Simulation summary

hybrid DFT (HSE06) predicts that an arsenic dopant on a hafnium site in HZO (Cmmm) (atoms exchanged with reservoirs of the pure elements) (remark: a hybrid suits this metal reservoir poorly; not checked against measurements) has a formation energy with the Fermi level at midgap of 8.46 eV, a stable charge state q at midgap EF of 1 e, a formation energy E_f of the defect with charge +1 for a Fermi level at the top of the valence band of 5.80 eV and a formation energy E_f of the defect with charge -1 for a Fermi level at the top of the valence band of 11.32 eV.

hybrid DFT (HSE06) predicts that ruthenium in an interstitial position in baddeleyite-type hafnia (atoms exchanged with reservoirs of the pure elements) (remark: a lower state may be missing; a hybrid suits this metal reservoir poorly; not checked against measurements) has a formation energy with the Fermi level at midgap of 3.85 eV, a stable charge state q at midgap EF of 1 e, a formation energy E_f of the defect with charge +4 for a Fermi level at the top of the valence band of -4.45 eV, a formation energy E_f of the defect with charge +3 for a Fermi level at the top of the valence band of -3.48 eV, a formation energy E_f of the defect with charge +2 for a Fermi level at the top of the valence band of -1.66 eV and a formation energy E_f of the defect with charge +1 for a Fermi level at the top of the valence band of 1.01 eV.

hybrid DFT (HSE06) gives a hydrogen dopant on a selenium site in alpha-arsenic selenide (Wyckoff site 4e with 2 As neighbors at an average distance of 2.41 Å, chemical potentials set to those of the pure elements) (remark: not checked against measurements) a formation energy with the Fermi level at midgap of 1.05 eV, a stable charge state q at midgap EF of 0.00 e, a formation energy E_f of the defect with charge +1 for a Fermi level at the top of the valence band of 0.11 eV, a formation energy E_f of the defect with charge 0 for a Fermi level at the top of the valence band of 1.05 eV and a formation energy E_f of the defect with charge -1 for a Fermi level at the top of the valence band of 2.17 eV.

r²SCAN with HSE06 band edges gives an arsenic dopant on a silicon site in silicon carbodiimide nitride (Aea2) (atoms exchanged with reservoirs of the pure elements) (remark: not checked against measurements) a formation energy with the Fermi level at midgap of 5.08 eV and a stable charge state q at midgap EF of -1 e.

r²SCAN with HSE06 band edges predicts that a nitrogen dopant on an arsenic site in zinc-blende boron arsenide (atoms exchanged with reservoirs of the pure elements) (remark: not checked against measurements) has a formation energy with the Fermi level at midgap of 1.50 eV and a stable charge state q at midgap EF of 0.00 e.

r²SCAN+rVV10 with HSE06 band edges gives silver in an interstitial position in tetragonal stannous oxide (atoms exchanged with reservoirs of the pure elements) (remark: an unsure finite-size correction; a lower state may be missing; not checked against measurements) a formation energy with the Fermi level at midgap of 2.23 eV and a stable charge state q at midgap EF of 1 e.

rev-vdW-DF2 with HSE06 band edges predicts that a boron dopant on a cadmium site in wurtzite cadmium sulphide (P6_3mc) (atoms exchanged with reservoirs of the pure elements) (remark: not checked against measurements) has a formation energy with the Fermi level at midgap of 1.19 eV and a stable charge state q at midgap EF of 1 e.

r²SCAN with HSE06 band edges predicts that hydrogen in an interstitial position in 3C-silicon carbide (atoms exchanged with reservoirs of the pure elements) (remark: not checked against measurements) has a formation energy with the Fermi level at midgap of 1.68 eV and a stable charge state q at midgap EF of 1 e.

r²SCAN with HSE06 band edges gives Pt on Al's site in α-Al2O3 (R-3c) (with the pure elements as reservoirs) (remark: not checked against measurements) a formation energy with the Fermi level at midgap of 9.17 eV and a stable charge state q at midgap EF of 1 e.

hybrid DFT (HSE06) predicts that zinc in an interstitial position in α-gallium(III) oxide (R-3c) (atoms exchanged with reservoirs of the pure elements) (remark: a lower state may be missing; not checked against measurements) has a formation energy with the Fermi level at midgap of 0.74 eV, a stable charge state q at midgap EF of 2 e and a formation energy E_f of the defect with charge +2 for a Fermi level at the top of the valence band of -3.89 eV.

hybrid DFT (HSE06) predicts that a barium dopant on a gallium site in α-gallium(III) nitride (atoms exchanged with reservoirs of the pure elements) (remark: not checked against measurements) has a formation energy with the Fermi level at midgap of 4.44 eV, a stable charge state q at midgap EF of -1 e, a formation energy E_f of the defect with charge +1 for a Fermi level at the top of the valence band of 4.55 eV, a formation energy E_f of the defect with charge 0 for a Fermi level at the top of the valence band of 5.03 eV and a formation energy E_f of the defect with charge -1 for a Fermi level at the top of the valence band of 6.05 eV.

hybrid DFT (HSE06) gives hydrogen in an interstitial position in boron carbide (Cm) (atoms exchanged with reservoirs of the pure elements) (remark: a lower state may be missing; not checked against measurements) a formation energy with the Fermi level at midgap of 1.76 eV, a stable charge state q at midgap EF of 1 e, a formation energy E_f of the defect with charge +1 for a Fermi level at the top of the valence band of -0.14 eV and a formation energy E_f of the defect with charge -1 for a Fermi level at the top of the valence band of 4.36 eV.